Computed values

interstitial H near the interface of amorphous SiO2 on amorphous InGaZnO4 (model 2), 0.6 Å into the amorphous InGaZnO4 from interface 1, bonded to 1 O at charge +1, bonded to 1 In + 1 Zn at charge -1 | r²SCAN (remark: one site in one model; one charge is only metastable; the glass itself may hold the carrier; includes a wider rearrangement of the stack; the same calculation in HSE06 missed its lab check) | thermodynamic charge-state transition energy (+1/-1) measured from the valence band top of amorphous InGaZnO₄ 2.33 eV